Calculated properties

Compound  Case  Functional  Remark  Result
ring-C6 adsorbed on Al-terminated θ-CuAl2(001)  ring-C6: a ring of bare carbon atoms  rev-vdW-DF2  the surface itself rearranges  shortest adsorbate-to-substrate C–Al bond distance 1.98 Å; shortest adsorbate-to-substrate C–Cu bond distance 2.19 Å; longest carbon-carbon bond length in the adsorbate 1.47 Å
cyclo[CH2CH2CHCHCH] adsorbed on Al-terminated Al3Ti(110)  -  rev-vdW-DF2  -  shortest adsorbate-to-substrate C–Al bond distance 2.20 Å; longest carbon-carbon bond length in the adsorbate 1.56 Å
adsorbed CH3CHCHC on Al-terminated RuAl(100)  -  rev-vdW-DF2  -  shortest adsorbate-to-substrate C–Al bond distance 1.93 Å; shortest adsorbate-to-substrate C–Ru bond distance 2.27 Å; longest carbon-carbon bond length in the adsorbate 1.53 Å; maximum C-H bond length within the adsorbate 1.11 Å